Simulation summary

Task: estimate the r²SCAN result for scheelite-type LiBiMo₂O₈ in I-4, tetragonal.
Answer: electron DOS mass m_de 6.6 mₑ, effective DOS N_c (T = 300 K) 4.2e+20 per cm³, energy separation to the next conduction band 0.57 eV, hole mass 1.5 mₑ, hole density-of-states effective mass 3.4 mₑ and VB effective density of states at 300 K 1.5e+20 per cm³

Q: What does r²SCAN give for TlAc3O6 in Cmc21?
A: The Tl 6s PDOS per atom integrated over occupied states is 0.8, the occupied Tl 6s band center relative to the valence band maximum is -5.06 eV, the Tl 6p PDOS per atom integrated over occupied states is 0.8, the occupied Tl 6p band center relative to the valence band maximum is -2.14 eV, the Ac 6d PDOS per atom integrated over occupied states is 1.1 and the occupied Ac 6d band center relative to the valence band maximum is -1.69 eV.

Q: What does r2SCAN shifted to the HSE06 gap give for monoclinic AgPS₂ in C2/c, monoclinic?
A: The 589 nm refractive index for polarization 32° off the c-axis is 2.66, the refractive index for 589 nm light polarised parallel to the b-axis is 2.81 and the refractive index n at 32° from [100] (λ = 589 nm) is 2.91.

Task: estimate the r²SCAN result for Hf4Co3Rh in R-3m.
Answer: bulk modulus K 161 GPa